Calculated properties

We ran BEEF-vdW on the (10-10) face of hexagonal Sc3RuRh2Ga3 in P-62m (12.6 Å slab) and found that its density of states within about 0.2 eV of the Fermi energy is 0.650 states/eV per atom. We ran optB88-vdW on the (010) face of orthorhombic RhPd5 in Cmmm (17.4 Å slab) and found that its density of states within about 0.2 eV of the Fermi energy is 2.043 states/eV per atom.